Simulation summary

Heusler LuCu2In by PBEsol + Boltzmann transport (remark: the same calculation in r2SCAN missed its lab check) => electron mean free path λ at 295 K, from the ρλ product and the phonon-limited resistivity 9.54 nm, current-weighted electron mean free path at 295 K 10.3 nm
ScCu2Si2 (space group I4/mmm, no. 139) by RPBE + Boltzmann transport (remark: the same calculation in r2SCAN missed its lab check) => a-axis electron mean free path at 295 K, ρλ/ρph 18.2 nm, phonon-limited electron mean free path at 295 K along the c axis, calculated as ρλ divided by the phonon-limited resistivity 16.0 nm, current-weighted electron mean free path along the a axis at 295 K 19.3 nm, c-axis electron mean free path at 295 K (current-weighted average) 16.3 nm
Ni2B (space group I4/mcm, no. 140) by RPBE + Boltzmann transport (remark: the same calculation in r2SCAN missed its lab check) => a-axis electron mean free path at 295 K, ρλ/ρph 8.60 nm, phonon-limited electron mean free path at 295 K along the c axis, calculated as ρλ divided by the phonon-limited resistivity 8.46 nm, current-weighted electron mean free path along the a axis at 295 K 9.72 nm, c-axis electron mean free path at 295 K (current-weighted average) 9.67 nm
MoPt (space group Pmma, no. 51) by r2SCAN + Boltzmann transport (remark: this method missed its lab check) => a-axis electron mean free path at 295 K, ρλ/ρph 5.48 nm, phonon-limited electron mean free path at 295 K along the b axis, calculated as ρλ divided by the phonon-limited resistivity 5.38 nm, phonon-limited electron mean free path at 295 K along the c axis, calculated as ρλ divided by the phonon-limited resistivity 5.82 nm, current-weighted electron mean free path along the a axis at 295 K 6.16 nm, current-weighted electron MFP along b at 295 K 6.81 nm, c-axis electron mean free path at 295 K (current-weighted average) 7.16 nm
L12 PdCu3 (space group Pm-3m) by r2SCAN with spin–orbit coupling + Boltzmann transport (remark: the same calculation in r2SCAN missed its lab check) => electron mean free path λ at 295 K, from the ρλ product and the phonon-limited resistivity 29.5 nm, current-weighted electron mean free path at 295 K 32.4 nm
Cu2TiAl (space group Fm-3m) by RPBE + Boltzmann transport (remark: the same calculation in r2SCAN missed its lab check) => electron mean free path λ at 295 K, from the ρλ product and the phonon-limited resistivity 7.02 nm, current-weighted electron mean free path at 295 K 7.17 nm
LiIrGa2 (space group Fm-3m) by PBEsol + Boltzmann transport (remark: the same calculation in r2SCAN missed its lab check) => electron mean free path λ at 295 K, from the ρλ product and the phonon-limited resistivity 4.84 nm, current-weighted electron mean free path at 295 K 5.40 nm
Mg2Ni3P (space group R-3m) by RPBE + Boltzmann transport (remark: the same calculation in r2SCAN missed its lab check) => a-axis electron mean free path at 295 K, ρλ/ρph 5.52 nm, phonon-limited electron mean free path at 295 K along the c axis, calculated as ρλ divided by the phonon-limited resistivity 5.68 nm, current-weighted electron mean free path along the a axis at 295 K 6.48 nm, c-axis electron mean free path at 295 K (current-weighted average) 6.11 nm
Ru2Si (space group Pnma, no. 62) by r2SCAN with spin–orbit coupling + Boltzmann transport (remark: the same calculation in r2SCAN missed its lab check; the mean free path is too short for Boltzmann transport to be reliable) => a-axis electron mean free path at 295 K, ρλ/ρph 2.67 nm, phonon-limited electron mean free path at 295 K along the b axis, calculated as ρλ divided by the phonon-limited resistivity 3.46 nm, phonon-limited electron mean free path at 295 K along the c axis, calculated as ρλ divided by the phonon-limited resistivity 2.98 nm, current-weighted electron mean free path along the a axis at 295 K 3.11 nm, current-weighted electron MFP along b at 295 K 4.07 nm, c-axis electron mean free path at 295 K (current-weighted average) 3.42 nm
Li2PdIn (space group F-43m, no. 216) by RPBE + Boltzmann transport (remark: the same calculation in r2SCAN missed its lab check) => electron mean free path λ at 295 K, from the ρλ product and the phonon-limited resistivity 9.91 nm, current-weighted electron mean free path at 295 K 10.5 nm
Ti2InC (space group P63/mmc, no. 194) by RPBE + Boltzmann transport (remark: the same calculation in r2SCAN missed its lab check) => a-axis electron mean free path at 295 K, ρλ/ρph 16.3 nm, phonon-limited electron mean free path at 295 K along the c axis, calculated as ρλ divided by the phonon-limited resistivity 17.7 nm, current-weighted electron mean free path along the a axis at 295 K 18.2 nm, c-axis electron mean free path at 295 K (current-weighted average) 17.9 nm
Al2Y (space group Fd-3m) by RPBE + Boltzmann transport (remark: the same calculation in r2SCAN missed its lab check) => electron mean free path λ at 295 K, from the ρλ product and the phonon-limited resistivity 5.51 nm, current-weighted electron mean free path at 295 K 6.74 nm
MoP (space group P-6m2, no. 187) by RPBE + Boltzmann transport (remark: the same calculation in r2SCAN missed its lab check) => a-axis electron mean free path at 295 K, ρλ/ρph 10.1 nm, phonon-limited electron mean free path at 295 K along the c axis, calculated as ρλ divided by the phonon-limited resistivity 9.72 nm, current-weighted electron mean free path along the a axis at 295 K 10.3 nm, c-axis electron mean free path at 295 K (current-weighted average) 10.4 nm
LiCu2Ge (space group Fm-3m, no. 225) by r2SCAN + Boltzmann transport (remark: this method missed its lab check) => electron mean free path λ at 295 K, from the ρλ product and the phonon-limited resistivity 13.2 nm, current-weighted electron mean free path at 295 K 14.7 nm
YNi2Si2 (space group I4/mmm, no. 139) by r2SCAN + Boltzmann transport (remark: this method missed its lab check) => a-axis electron mean free path at 295 K, ρλ/ρph 5.58 nm, phonon-limited electron mean free path at 295 K along the c axis, calculated as ρλ divided by the phonon-limited resistivity 7.17 nm, current-weighted electron mean free path along the a axis at 295 K 6.91 nm, c-axis electron mean free path at 295 K (current-weighted average) 8.14 nm
Ta (space group Im-3m) by r2SCAN + Boltzmann transport (remark: the mean free path is too short for Boltzmann transport to be reliable) => electron mean free path λ at 295 K, from the ρλ product and the phonon-limited resistivity 3.11 nm, current-weighted electron mean free path at 295 K 3.47 nm
Sc2RuIn (space group P4/mmm, no. 123) by RPBE + Boltzmann transport (remark: the same calculation in r2SCAN missed its lab check) => a-axis electron mean free path at 295 K, ρλ/ρph 12.3 nm, phonon-limited electron mean free path at 295 K along the c axis, calculated as ρλ divided by the phonon-limited resistivity 12.7 nm, current-weighted electron mean free path along the a axis at 295 K 13.4 nm, c-axis electron mean free path at 295 K (current-weighted average) 13.0 nm
Nb by r2SCAN with spin–orbit coupling + Boltzmann transport (remark: the phonons aren't converged; the mean free path is too short for Boltzmann transport to be reliable) => electron mean free path λ at 295 K, from the ρλ product and the phonon-limited resistivity 2.03 nm, current-weighted electron mean free path at 295 K 2.38 nm
CrB-type MoB by RPBE + Boltzmann transport (remark: the same calculation in r2SCAN missed its lab check) => a-axis electron mean free path at 295 K, ρλ/ρph 5.18 nm, phonon-limited electron mean free path at 295 K along the b axis, calculated as ρλ divided by the phonon-limited resistivity 5.76 nm, phonon-limited electron mean free path at 295 K along the c axis, calculated as ρλ divided by the phonon-limited resistivity 4.92 nm, current-weighted electron mean free path along the a axis at 295 K 5.60 nm, current-weighted electron MFP along b at 295 K 6.41 nm, c-axis electron mean free path at 295 K (current-weighted average) 5.83 nm
AlB2-type VB2 (space group P6/mmm, no. 191) by RPBE + Boltzmann transport (remark: the same calculation in r2SCAN missed its lab check) => a-axis electron mean free path at 295 K, ρλ/ρph 8.25 nm, phonon-limited electron mean free path at 295 K along the c axis, calculated as ρλ divided by the phonon-limited resistivity 8.98 nm, current-weighted electron mean free path along the a axis at 295 K 8.77 nm, c-axis electron mean free path at 295 K (current-weighted average) 9.42 nm
hexagonal ReB2 by PBEsol + Boltzmann transport (remark: the same calculation in r2SCAN missed its lab check) => a-axis electron mean free path at 295 K, ρλ/ρph 14.6 nm, phonon-limited electron mean free path at 295 K along the c axis, calculated as ρλ divided by the phonon-limited resistivity 22.6 nm, current-weighted electron mean free path along the a axis at 295 K 15.6 nm, c-axis electron mean free path at 295 K (current-weighted average) 25.2 nm
Os (space group P63/mmc, no. 194) by RPBE + Boltzmann transport => a-axis electron mean free path at 295 K, ρλ/ρph 7.31 nm, phonon-limited electron mean free path at 295 K along the c axis, calculated as ρλ divided by the phonon-limited resistivity 7.25 nm, current-weighted electron mean free path along the a axis at 295 K 7.98 nm, c-axis electron mean free path at 295 K (current-weighted average) 7.79 nm
Nb2AlC MAX phase (space group P63/mmc) by r2SCAN with spin–orbit coupling + Boltzmann transport (remark: the same calculation in r2SCAN missed its lab check) => a-axis electron mean free path at 295 K, ρλ/ρph 8.22 nm, phonon-limited electron mean free path at 295 K along the c axis, calculated as ρλ divided by the phonon-limited resistivity 6.92 nm, current-weighted electron mean free path along the a axis at 295 K 9.27 nm, c-axis electron mean free path at 295 K (current-weighted average) 7.59 nm
ZrAu3 (space group Pmmn), with the a axis shorter than b by RPBE + Boltzmann transport (remark: the same calculation in r2SCAN missed its lab check) => a-axis electron mean free path at 295 K, ρλ/ρph 4.91 nm, phonon-limited electron mean free path at 295 K along the b axis, calculated as ρλ divided by the phonon-limited resistivity 4.42 nm, phonon-limited electron mean free path at 295 K along the c axis, calculated as ρλ divided by the phonon-limited resistivity 4.49 nm, current-weighted electron mean free path along the a axis at 295 K 5.23 nm, current-weighted electron MFP along b at 295 K 4.97 nm, c-axis electron mean free path at 295 K (current-weighted average) 4.90 nm
V (space group Im-3m) by r2SCAN + Boltzmann transport (remark: the phonons aren't converged; the mean free path is too short for Boltzmann transport to be reliable) => electron mean free path λ at 295 K, from the ρλ product and the phonon-limited resistivity 1.20 nm, current-weighted electron mean free path at 295 K 1.39 nm
NbRh3 (space group P63/mmc, no. 194) by PBEsol + Boltzmann transport (remark: the same calculation in r2SCAN missed its lab check) => a-axis electron mean free path at 295 K, ρλ/ρph 9.67 nm, phonon-limited electron mean free path at 295 K along the c axis, calculated as ρλ divided by the phonon-limited resistivity 8.70 nm, current-weighted electron mean free path along the a axis at 295 K 11.9 nm, c-axis electron mean free path at 295 K (current-weighted average) 10.8 nm
TiRe (space group Pm-3m, no. 221) by PBEsol + Boltzmann transport (remark: the same calculation in r2SCAN missed its lab check) => electron mean free path λ at 295 K, from the ρλ product and the phonon-limited resistivity 11.6 nm, current-weighted electron mean free path at 295 K 12.7 nm
SrCu2Ga (space group R-3m, no. 166) by PBEsol + Boltzmann transport (remark: the same calculation in r2SCAN missed its lab check) => a-axis electron mean free path at 295 K, ρλ/ρph 9.46 nm, phonon-limited electron mean free path at 295 K along the c axis, calculated as ρλ divided by the phonon-limited resistivity 5.38 nm, current-weighted electron mean free path along the a axis at 295 K 10.1 nm, c-axis electron mean free path at 295 K (current-weighted average) 7.04 nm
NiSi (space group Pmmn, no. 59), a < b setting by r2SCAN + Boltzmann transport (remark: this method missed its lab check) => a-axis electron mean free path at 295 K, ρλ/ρph 12.7 nm, phonon-limited electron mean free path at 295 K along the b axis, calculated as ρλ divided by the phonon-limited resistivity 14.6 nm, phonon-limited electron mean free path at 295 K along the c axis, calculated as ρλ divided by the phonon-limited resistivity 16.2 nm, current-weighted electron mean free path along the a axis at 295 K 14.2 nm, current-weighted electron MFP along b at 295 K 16.3 nm, c-axis electron mean free path at 295 K (current-weighted average) 17.6 nm
Cu3Au-type HfRh3 by RPBE + Boltzmann transport (remark: the same calculation in r2SCAN missed its lab check) => electron mean free path λ at 295 K, from the ρλ product and the phonon-limited resistivity 5.56 nm, current-weighted electron mean free path at 295 K 6.89 nm
beta1-Ni3Si by PBEsol + Boltzmann transport (remark: the same calculation in r2SCAN missed its lab check) => electron mean free path λ at 295 K, from the ρλ product and the phonon-limited resistivity 7.55 nm, current-weighted electron mean free path at 295 K 10.9 nm
Li2PdAl (space group F-43m, no. 216) by r2SCAN + Boltzmann transport (remark: this method missed its lab check) => electron mean free path λ at 295 K, from the ρλ product and the phonon-limited resistivity 11.0 nm, current-weighted electron mean free path at 295 K 11.7 nm